Ga₂O₃ (amorphous), O atom (neighbours Ga at 1.91 Å (which has 5 O), Ga at 1.93 Å (4 O), Ga at 1.94 Å (3 O); 2.9 Å from the defect) at an O vacancy holding one H (charge 0; as H on metal; the missing O was bonded to 3 Ga; nearest metals Ga at 1.7 Å, Ga at 2.0 Å, Ga at 2.2 Å, Ga at 3.0 Å and Ga at 3.4 Å)
functional: LAK on r2SCAN geometries
remark: not checked against measurements; a learned potential made the glass; this form is never the stable one in HSE06
isotropic ¹⁷O hyperfine coupling: -104 MHz
principal ¹⁷O hyperfine value (smallest in size): -95.0 MHz
principal ¹⁷O hyperfine value (middle in size): -95.0 MHz
principal ¹⁷O hyperfine value (largest in size): -121 MHz

N_O in amorphous In-Ga-Zn-O (In:Ga:Zn = 1:3:2), O site originally coordinated by three Ga at 1.86, 1.87 and 2.19 Å and one In at 2.30 Å
functional: DD-PBE0
remark: a learned potential made the glass; not checked against measurements, and a related check on crystals missed; a single hole may be bound too weakly; one site in one model
transition level below conduction band (0/-1): 1.87 eV
transition level above valence band (0/-1): 2.03 eV